First-principles data

| Formula | Case | Method | Remark | Result |
|---|---|---|---|---|
| amorphous Al₂O₃ with 7.2×10¹⁴ OH/cm² | reaction O-H* + Ru(EtCp)2 → O-Ru(EtCp)* + EtCpH (Ru(EtCp)2 = bis(ethylcyclopentadienyl)ruthenium) at a full inhibitor layer of acetic acid (bound by AcOH + OH* → C2H3O2* + H2O; 5.4 per nm²), 1.11 nm² supercell | r²SCAN+rVV10 | not checked against measurements; from a constrained structure, not a true saddle; one patch of a glass that a learned potential made; the reference layer relaxed to a lower form; the slab has a lower form | apparent activation energy relative to the separated reactants 5.45 eV; shift of the transition-state energy by the inhibitor, inhibited less uninhibited surface, each at its best site 4.59 eV |
| bare Mo(110) | reaction Mo(NMe2)4 → Mo(NMe2)3* + NMe2* (Mo(NMe2)4 = tetrakis(dimethylamido)molybdenum) at a full inhibitor layer of bis(dimethylamino)dimethylsilane (bound by SiMe2(NMe2)2 → SiC6H17N2* + ½ H2; 2.0 per nm²), less one molecule per cell,, 1.54 nm² cell | r²SCAN+rVV10 | not checked against measurements; from a constrained structure, not a true saddle; the inhibitors move aside, over an unknown barrier | apparent activation energy relative to the separated reactants -1.42 eV; ΔE‡ (from the adsorbed state) 0.29 eV; shift of the transition-state energy by the inhibitor, inhibited less uninhibited surface, each at its best site 2.85 eV |
| methyl-terminated amorphous SiO₂ with residual OH (2.8 Si-CH₃ and 1.4 OH per nm²), a model of SiOCH | reaction C-H* + RuO4 → C-(RuO4·H)* at a full inhibitor layer of acetic acid (bound by AcOH + OH* → C2H3O2* + H2O; 0.7 per nm²), 1.45 nm² supercell | optB88-vdW//r²SCAN+rVV10 | not checked against measurements; one patch of a glass that a learned potential made; the slab may have a lower form | apparent activation energy relative to the separated reactants 0.64 eV; ΔE‡ (from the adsorbed state) 1.34 eV; shift of the transition-state energy by the inhibitor, inhibited less uninhibited surface, each at its best site -0.05 eV; final-state energy with products adsorbed, relative to reactants at infinite separation -0.82 eV |
| a-Si:H (10% H, H₁₂Si₁₀₈ cell) | reaction Si-H + H2 → Si-H + H2 of one molecule with one Si-H bond, at one 1.5 Å bond picked for a low transition state, with the attacked Si bonded to 1 H and 3 Si, and the leaving H to 1 Si | PBE0-D3(BJ) on r²SCAN+rVV10 geometries | barely checked against measurements; a learned potential made the glass; other bonds change too; some cells of the glass have a lower form; probably about 0.2 eV too low, to judge by coupled cluster on molecules; the highest of 2 saddles; a higher saddle may lie on the way | transition-state energy relative to the gas-phase molecule and pristine glass 1.91 eV |
| clean copper (111) surface | reaction RuO4 → RuO3* + O* at a full inhibitor layer of benzotriazole (bound by benzotriazole → C6H4N3* + ½ H2; 4.7 per nm²), 1.48 nm² supercell | optB88-vdW//r²SCAN+rVV10 | not checked against measurements; the inhibitors move aside, over an unknown barrier; the top may be a constrained point on the way into the layer | apparent activation energy relative to the separated reactants 0.83 eV; shift of the transition-state energy by the inhibitor, inhibited less uninhibited surface, each at its best site 2.73 eV |
| amorphous HfO2 with 6.7 OH per nm² | reaction [C4H4N]* + HfCp(NMe2)3 → NMe2* + [C4H4N]Hf(C5H5)(NMe2)2 (HfCp(NMe2)3 = (cyclopentadienyl)tris(dimethylamido)hafnium) at a full inhibitor layer of pyrrole (bound by pyrrole + OH* → C4H4N* + H2O; 3.3 per nm²), less one molecule per cell,, 1.19 nm² cell | optB88-vdW//r²SCAN+rVV10 | not checked against measurements; from a constrained structure, not a true saddle; one patch of a glass that a learned potential made | apparent activation energy relative to the separated reactants -0.27 eV; ΔE‡ (from the adsorbed state) 1.37 eV |
| clean ruthenium (0001) surface | reaction Ta(NMe2)5 → Ta(NMe2)4* + NMe2* (Ta(NMe2)5 = pentakis(dimethylamido)tantalum) at a full inhibitor layer of aniline (bound by aniline → C6H6N* + ½ H2; 1.9 per nm²), 1.57 nm² supercell | rev-vdW-DF2//r²SCAN+rVV10 | not checked against measurements | apparent activation energy relative to the separated reactants 1.09 eV; ΔE‡ (from the adsorbed state) 2.00 eV; shift of the transition-state energy by the inhibitor, inhibited less uninhibited surface, each at its best site 2.69 eV |
| (0001) surface of β-Si₃N₄ with 6.0 OH and 6.0 NH groups per square nanometre | reaction N-H* + Hf(NMe2)4 → N-Hf(NMe2)3* + HNMe2 (Hf(NMe2)4 = tetrakis(dimethylamido)hafnium) at a full inhibitor layer of bis(dimethylamino)dimethylsilane (bound by SiMe2(NMe2)2 + H* → SiC4H12N* + C2H7N; 2.0 per nm²), less one molecule per cell,, 1.50 nm² supercell | HSE06-D3(BJ)//r²SCAN+rVV10 | not checked against measurements; an unconfirmed saddle; other bonds change too; the slab has a lower form | apparent activation energy relative to the separated reactants 0.75 eV; ΔE‡ (from the adsorbed state) 1.96 eV; shift of the transition-state energy by the inhibitor, inhibited less uninhibited surface, each at its best site 1.08 eV |
| disordered RuO₂ layer on Ru(0001), with 3.8 OH per nm² (a model of ruthenium's native oxide) | reaction Hf(NMe2)4 → C8H23HfN4* + H* (by C-H scission; Hf(NMe2)4 = tetrakis(dimethylamido)hafnium) at a full inhibitor layer of acetic acid (bound by AcOH + OH* → C2H3O2* + H2O; 3.8 per nm²), 1.57 nm² supercell | r²SCAN+rVV10 | not checked against measurements; one patch of a glass that a learned potential made | apparent activation energy relative to the separated reactants -0.09 eV; ΔE‡ (from the adsorbed state) 1.35 eV; shift of the transition-state energy by the inhibitor, inhibited less uninhibited surface, each at its best site 2.22 eV |
| clean tungsten (110) surface | reaction Ta(NMe2)5 → Ta(NMe2)4* + NMe2* (Ta(NMe2)5 = pentakis(dimethylamido)tantalum) at a full inhibitor layer of acetic acid (bound by AcOH → C2H3O2* + ½ H2; 7.4 per nm²), less one molecule per cell,, 1.48 nm² supercell | optB88-vdW//r²SCAN+rVV10 | not checked against measurements; from a constrained structure, not a true saddle; the inhibitors move aside, over an unknown barrier | apparent activation energy relative to the separated reactants 5.97 eV; ΔE‡ (from the adsorbed state) 6.76 eV; shift of the transition-state energy by the inhibitor, inhibited less uninhibited surface, each at its best site 7.91 eV |
| clean TiN(100) | reaction Mo(NMe2)4 → C8H23MoN4* + H* (by C-H scission, on the surface's metal atoms; Mo(NMe2)4 = tetrakis(dimethylamido)molybdenum) at a full inhibitor layer of bis(dimethylamino)dimethylsilane (bound by SiMe2(NMe2)2 → SiC4H12N* + C2H6N*; 1.1 per nm²), 1.78 nm² supercell | rev-vdW-DF2//r²SCAN+rVV10 | not checked against measurements; its electronic state is in doubt | apparent activation energy relative to the separated reactants 1.18 eV; ΔE‡ (from the adsorbed state) 1.79 eV; shift of the transition-state energy by the inhibitor, inhibited less uninhibited surface, each at its best site 3.62 eV |
| Si(100)-(2×1):H with one H per dimer atom | reaction Si-H* + Mo(NMe2)4 → Si-NMe2* + MoH(NMe2)3 (Mo(NMe2)4 = tetrakis(dimethylamido)molybdenum), 1.18 nm² supercell | HSE06-D3(BJ)//r²SCAN+rVV10 | r2SCAN+rVV10 missed its lab check on barriers; from a constrained structure, not a true saddle | apparent activation energy relative to the separated reactants 0.38 eV |
| organosilicate glass (SiCOH) with two methyl groups to three Si (modelled as Si27C18O45H54) | reaction Si-CH3 + H2S → Si-SH + CH4 of one molecule with one Si-CH3 bond, mean over 3 typical bonds | r²SCAN on r²SCAN+rVV10 geometries | barely checked against measurements; the glass is a bond-switching model; probably about 0.2 eV too low, to judge by coupled cluster on molecules | transition-state energy relative to the gas-phase molecule and pristine glass 2.53 eV; ΔE‡ relative to the molecule's lowest minimum beside the bond 2.54 eV |
| vitreous TiO₂ | reaction Ti-O + H2 → Ti-H + H-O of one molecule with one Ti-O bond, single reaction site picked for a low TS: breaking bond 1.83 Å, first shell of attacked Ti 6 O, first shell of leaving O 2 Ti, angle at leaving atom 146° | r²SCAN on r²SCAN+rVV10 geometries | barely checked against measurements; a learned potential made the glass; other bonds change too; probably about 0.2 eV too low, to judge by coupled cluster on molecules; the search is unsure in glasses with a metal; reducing the cations instead may be far more favourable; the attacked bond doesn't fully break; a higher saddle may lie on the way | transition-state energy relative to the gas-phase molecule and pristine glass 1.30 eV; ΔE‡ relative to the molecule's lowest minimum beside the bond 0.87 eV |
| amorphous Si₄₂C₁₀O₆₄ cell representing H-free SiOC with 9 at.% C | reaction Si-C + H2O → Si-OH + H-C of one molecule with one Si-C bond, site-averaged over 3 representative bonds | r²SCAN+rVV10 | barely checked against measurements; the glass is a bond-switching model; probably about 0.2 eV too low, to judge by coupled cluster on molecules | transition-state energy relative to the gas-phase molecule and pristine glass 2.34 eV; ΔE‡ relative to the molecule's lowest minimum beside the bond 2.41 eV |
| hydroxylated m-ZrO₂(1̄11) surface (4.5 bridging OH/nm²) | reaction O-H* + HfCl4 → O-HfCl3* + HCl at a full inhibitor layer of (dimethylamino)trimethylsilane (bound by SiMe3(NMe2) + H* → SiC3H9* + C2H7N; 3.0 per nm²), 1.33 nm² supercell | HSE06-D3(BJ)//r²SCAN+rVV10 | not checked against measurements; a higher saddle may lie on the way; from a constrained structure, not a true saddle; the true top may be higher | apparent activation energy relative to the separated reactants 0.51 eV; ΔE‡ (from the adsorbed state) 0.98 eV; shift of the transition-state energy by the inhibitor, inhibited less uninhibited surface, each at its best site 3.32 eV |
| organosilicate glass (SiCOH) with one methyl group to three Si (modelled as Si30C10O55H30) | reaction Si-CH3 + NH3 → Si-NH2 + CH4 of one molecule with one Si-CH3 bond, mean over 3 typical bonds | r²SCAN on r²SCAN+rVV10 geometries | barely checked against measurements; the glass is a bond-switching model; probably about 0.2 eV too low, to judge by coupled cluster on molecules | transition-state energy relative to the gas-phase molecule and pristine glass 2.31 eV; ΔE‡ relative to the molecule's lowest minimum beside the bond 2.48 eV |
| W native oxide, modeled as a-WO₃ with 4.1 OH/nm² | reaction O-H* + Ru(tmm)(CO)3 → O-Ru(CO)3(tmm·H)* (Ru(tmm)(CO)3 = tricarbonyl(trimethylenemethane)ruthenium) at a full inhibitor layer of trimethoxy(propyl)silane (bound by Si(nPr)(OMe)3 + H* → SiC5H13O2* + CH4O; 2.0 per nm²), less one molecule per cell,, 1.46 nm² supercell | HSE06-D3(BJ)//r²SCAN+rVV10 | not checked against measurements; an unconfirmed saddle; one patch of a glass that a learned potential made | apparent activation energy relative to the separated reactants -0.01 eV; ΔE‡ (from the adsorbed state) 0.86 eV; shift of the transition-state energy by the inhibitor, inhibited less uninhibited surface, each at its best site -0.20 eV |